Calculated properties

We ran GGA-PBE on MoP (space group P63/mmc) (remark: doubtful: it includes the strain energy of another functional's geometry) and found that its heat of formation is -0.6 eV/atom.
When a neutral Sb monovacancy (next to 1 Al and 3 In) in AlGaInSb3 (space group P3m1) (24 atoms/cell) is calculated with r²SCAN (remark: doubtful: the moment doesn't fit the electron count, so bands are partly filled on this k-mesh), the total magnetization of the cell is 0.693 Bohr magnetons and the largest single-site spin moment (m_max) is 0.069 Bohr magnetons.
When H4MnO2BrCl (space group Cm) is calculated with HSEsol (remark: not the ground state), the largest single-site spin moment (m_max) is 4.582 Bohr magnetons.
When the CdAg2 (001) surface (space group Immm) (d_slab = 9.0 Å) is calculated with GGA-PBE, the specific surface energy is 0.8 J m⁻².